Calculated properties

| Compound | Space group | Case | Method | Remark | Result |
|---|---|---|---|---|---|
| gas-phase oxidative addition Ru(C2H5)Cp(CO) + H2O → RuH(C2H5)Cp(OH)(CO) | - | - | PW6B95-D3(BJ)//ωB97X-D3(BJ) | the same calculation in ωB97M-V missed its lab check on transition metals' reaction enthalpies; a species has a lower, rearranged form | ΔH_rxn at 298 K 76.4 kJ mol⁻¹ |
| the gas-phase dissociative electron attachment e⁻ + Cu(OH)(Me-amd) → Cu(Me-amd)⁻ (rearranged) + OH | - | Me-amd: N,N'-dimethylacetamidinato | PBE0-D3(BJ)//ωB97X-D3(BJ) | not checked against measurements; the double hybrid and the other functionals disagree | thermochemical threshold at 0 K 2.36 eV |
| otherwise H-covered 3C-SiC(001)-2×1 | - | band of the bend of SiH bonded to two C and Si (the lower in wavenumber of 2 such; one mode per cell) at the reacting site after the step C2H2(g) → C2H2* (at the two atoms of one dimer (bare Si and bare Si)), 1.5 nm² cell | GGA-PBEsol | not checked against measurements; the product may have lower forms; less sure, as it couples to atoms that were held | infrared intensity per cell for polarization perpendicular to the surface 0.1 km/mol |
| Ge–Si bond cleavage in GeHF2-SiH3 (a cluster model of SiGe) by HF2⁻ in aqueous solution | - | explicit solvation by 3 further H2O, 1 mol dm⁻³ etchant, by an associative mechanism | ωB97M-V/SMD//B3LYP-D4 | this method missed its lab check | electronic energy of the pre-reaction complex with respect to the separated reactants -35.4 kJ mol⁻¹; electronic energy of the first intermediate (adduct) relative to the separated reactants -58.6 kJ mol⁻¹; electronic energy of the second transition state relative to the separated reactants (Ge-F forms and 2 H transfers) 1.2 kJ/mol; relative electronic energy of the second intermediate (adduct, separated reactants set to zero) -6.2 kJ mol⁻¹; ΔEel(TS3, Ge–Si cleavage + H transfer) vs. separated reactants 83.2 kJ mol⁻¹; ΔE_elec of the product complex vs. separated reactants -74.8 kJ mol⁻¹ |
| gaseous ZrH3 | - | name: zirconium trihydride | PBE0-D3(BJ)//ωB97X-D3(BJ) | not checked against measurements; a ground state's spin is unsure | adiabatic electron affinity EA_ad 0.78 eV; VDE of the anion 0.89 eV |
| a 3-atom Pd cluster on bare monoclinic HfO2(-111) | - | unreacted with the surface | r2SCAN+rVV10 | this method missed its lab check | energy of the heaped or upright form less the flat-lying form 0.41 eV |
| gaseous HfF(OH)3⁺ | - | doublet, cation of: fluorotrihydroxohafnium | ωB97X-D3(BJ) | - | Hirshfeld charge of the hafnium atom 1.19 e; Hirshfeld charge of the fluorine atom -0.23 e; algebraically smallest sum of Hirshfeld atomic charges over one hydroxo ligand -0.10 e; maximum Hirshfeld charge among the hydroxo ligands 0.07 e; Hirshfeld spin population on the Hf atom -0.02; Hirshfeld spin population on the F atom 0.00 |
| amorphous In-Zn-O with In:Zn = 1:5 | - | O atom (bonded to 3 In and 1 Zn; 3.91 Å from the defect) at interstitial H (charge -1; as a hydroxyl; nearest metals Zn at 2.3 Å, Zn at 2.3 Å, In at 2.5 Å, Zn at 2.6 Å and Zn at 2.6 Å) | HSE06 on r2SCAN geometries | such values missed their lab check; a learned potential made the glass; it may ionize in a larger cell; metals trap two of the electrons, and in HSE06 such forms are almost never as stable as charge +1; includes a lasting rearrangement of the glass | nuclear quadrupole coupling constant C_Q of ¹⁷O 3.59 MHz |
| elementary step *Ti(NH2)Cl4 → *Ti(HCl)(NH)Cl3 on the N/Ti-terminated (100) surface of TiN | - | - | rev-vdW-DF2 | this method missed its lab check | reaction barrier measured from the adsorbed reactant 1.37 eV |
| amorphous In-Ga-Zn oxide (In:Ga:Zn = 3:1:2) | - | O atom (bonded to 1 Ga and 3 Zn; 3.61 Å from the defect) at interstitial H (charge -1; as a hydroxyl; nearest metals In at 2.4 Å, In at 2.5 Å, Ga at 2.6 Å, Zn at 2.7 Å and Zn at 2.8 Å) | r²SCAN | such values missed their lab check; a learned potential made the glass; metals trap two of the electrons, and in HSE06 such forms are almost never as stable as charge +1 | nuclear quadrupole coupling constant C_Q of ¹⁷O -3.64 MHz; quadrupole asymmetry parameter η 0.52 |
| an O vacancy with added 2 F near the interface of amorphous HfO2 on amorphous SiO2 | - | 0.3 Å into the amorphous HfO2 from interface 1 | r²SCAN | one site in one model; a lower structure may be missing; not checked against measurements | binding energy of 2 F relative to free atoms (positive = bound), with the Fermi level at the valence band maximum of amorphous HfO2 6.54 eV; binding energy of 2 F relative to free atoms (positive = bound), with the Fermi level at midgap of amorphous HfO2 10.99 eV |
| TaSi2 | P6222, no. 180 | isolated [2-1-10] nanowire with a diameter of 0.48 nm, made, 6-atom Ta2Si4 repeat unit | r²SCAN | not checked against measurements; partly reconstructed from the ideal cut | energy ΔE above the bulk crystalline phase (T = 0 K) 1.475 eV per atom; excess energy per unit nominal surface area at 0 K 1.97 J/m² |